Calculated properties

r2SCAN+D4 predicts that AuTe₂Br (space group #63) has a theoretical density of 7.69 g/cm3, an E_hull (compound itself excluded from the hull) of -41 meV per atom and a density of states at the Fermi level of 0.08 per eV per atom.
PBE predicts that hexagonal antiperovskite Ba₃SbN (space group #194) has a theoretical density of 5.40 g/cm3, an E_hull (compound itself excluded from the hull) of -108 meV per atom and a cohesive energy (E_coh) of 3.59 eV/atom.
r2SCAN gives KCrF₄ (space group #189) a theoretical density of 3.08 g/cm3, an E_hull (compound itself excluded from the hull) of 33 meV per atom and a cohesive energy (E_coh) of 4.43 eV/atom.
r2SCAN+rVV10 predicts that UO₃ (space group #2) has a theoretical density of 8.51 g/cm3 and a cohesive energy (E_coh) of 6.81 eV/atom. When it is measured, the density is 8.7 g/cm³ (triclinic).
r2SCAN predicts that Ti4GaAs (space group I422) has a theoretical density of 5.77 g/cm3, an E_hull (compound itself excluded from the hull) of 57 meV per atom, a cohesive energy (E_coh) of 4.72 eV/atom and a density of states at the Fermi level of 0.44 per eV per atom.
r2SCAN+rVV10 predicts that TiTe2 (space group P63/mmc) (no spin) has a theoretical density of 6.12 g/cm3, a cohesive energy (E_coh) of 4.04 eV/atom and a density of states at the Fermi level of 0.403 per eV per atom. When TiTe2 (P-3m1) is measured, the cohesive energy is 3.84 eV per atom (heats of formation). When TiTe2 (hexagonal, P-3m1) is measured, the density is 6.34 g/cm³.
r2SCAN gives TiMnCo₂C (space group #123) a theoretical density of 6.75 g/cm3, a cohesive energy (E_coh) of 5.27 eV/atom and a density of states at the Fermi level of 0.58 per eV per atom.
r2SCAN+U gives Gd₂WO₆ (space group #19) a theoretical density of 7.88 g/cm3 and an E_hull (compound itself excluded from the hull) of 17 meV per atom.